Calculated properties

Mg5Y(101) surface (space group #123), 13.3 Å film by HISS (remark: doubtful: it includes the strain energy of another functional's geometry) => surface energy 0.92 J/m2
Rb2KTcO4 (space group #82) by SevenNet-l3i5 (machine-learned potential) => formation energy -1.56 eV/atom
V4Ru4Ir5 (space group #87) by HSE06 hybrid DFT => theoretical band gap 0.00 eV
Ir2CoNi(100) surface (space group #119), 3.6 Å film by HSEsol (remark: doubtful) => work function 5.15 eV
Ni5GeAs2 (space group Immm) by r2SCAN meta-GGA => formation energy -0.23 eV/atom
LiC2HO2(010) surface (space group #2), 14.1 Å film by HSE06@PBE => electron affinity 2.79 eV
RbCu2VS4 (space group #40), P at the S position (next to 2 Cu and 1 V), 1 in 16 by r2SCAN meta-GGA (remark: doubtful: the result may have an error that comes from the set-up or the analysis) => largest spin moment on one atom 0.226 μB
Ta2AgF12 (space group #2), freestanding sheet, 1 layer by r²SCAN+D3(BJ) => mean distance to the nearest neighbour 1.919 Å, height between the outermost atoms 7.763 Å, lattice constant a 5.013 Å, lattice constant b 5.465 Å
Co5Pt2Pd (space group I4/mmm) by GGA-PBEsol => density of states within about 0.4 eV of the Fermi level 1.159 states/eV per atom, spin polarisation near the Fermi level -59.69 %, largest spin moment on one atom 1.843 μB
Zr4NbC5 (space group #139), W at the Nb position, 1 in 5 by SG4 => density of states within about 0.4 eV of the Fermi level 0.240 states/eV per atom
Ta4Ga2C (space group #55) by r2SCAN meta-GGA => formation energy -0.40 eV/atom
BaLaNiBiO6 (space group Cm), neutral Bi-on-La antisite, 40-atom cell by r2SCAN meta-GGA => mean outward shift of the defect site's first shell of neighbours 0.031 Å, largest shift of a host atom 0.506 Å